Q: What does PBEsol give for In2GaPAs2 in P-4m2 (+2% (001) biaxial strain)?
A: The strain energy Es is 5.269 meV/atom and the ⟨σ∥⟩ (tension positive) is 1.637 GPa.

Task: estimate the PBE result for Lu2ZnS4 in Fd-3m (in the unit cell of Lu2CdS4).
Answer: harmonic mean of the directional hole effective masses 0.459 m0, modulus of rigidity (Hill average) 30.58 GPa, Young's modulus (Voigt–Reuss–Hill average) 75.93 GPa, single-crystal elastic constant C11 84.61 GPa and single-crystal elastic constant C12 31.10 GPa

Q: What does LDA give for RbNa5S6 in Amm2 (+1.5% (010) biaxial strain)?
A: The average electron effective mass is 0.35 m0.

Q: What does PET-OMat-S (machine-learned potential) give for MnCo3PbGa3 in R3 (-2% (0001) biaxial strain) (remark: doubtful: it relaxed to a cell whose proportions differ from the given one's by over 8%)?
A: The cell volume per atom is 14.5 Å^3/atom.

Q: What does PBE give for MnFePd6 in Fm-3m (-1.5% (001) biaxial strain)?
A: The net spin moment is 1.11 μB/atom.

Task: estimate the r2SCAN result for PbSrHfTiO6 in F-43m (remark: doubtful).
Answer: harmonic mean of the directional hole effective masses 1.457 m0

Task: estimate the PET-MAD-S 1.6+D3(BJ) (machine-learned potential) result for an atomically thin sheet of WSTe (strained +1% along both in-plane axes) (remark: without LO-TO splitting).
Answer: top zone-centre optical mode 376 cm^-1

When unstrained MgO (periclase, cubic, Fm-3m) is measured, the density is 3.6 g/cm³.
Task: estimate the PBEsol result for B4 magnesium oxide (-2.4% axial strain in the [1-100] direction).
Answer: lattice parameter a 3.247 Å, lattice parameter c 5.086 Å, ρ_calc 2.840 g/cm3, average nearest-neighbor distance ⟨dNN⟩ 1.967 Å, shortest bond length from O to its first coordination sphere 1.967 Å and maximum first-shell bond length around oxygen 1.988 Å

Task: estimate the r2SCAN result for WRuCuAl in Pmmm (at 2.5 GPa).
Answer: cell volume per atom 13.8 Å^3/atom

Task: estimate the MACE-MPA-0 (machine-learned potential) result for MnFe4Pt2Ni3 in Pm.
Answer: cell volume per atom 12.8 Å^3/atom

Task: estimate the PBE+D3(BJ) result for rocksalt gallium arsenide in Fm-3m.
Answer: near-Fermi-level density of states (DOS, window half-width ≈ 0.2 eV) 0.549 states/eV per atom and average vF 9.668 10⁵ m/s

Task: estimate the rev-vdW-DF2 result for CdBeH2F2 in Cmmm (remark: doubtful).
Answer: length of lattice vector b 6.757 Å